DFT results

Crystal & Space group & Case & Functional & V/N [Å³/atom] \\
\hline
ClCuMgP & Pmm2 & under uniaxial strain of -0.75% in the [100] direction & SevenNet-0 (machine-learned potential) & 21.0 \\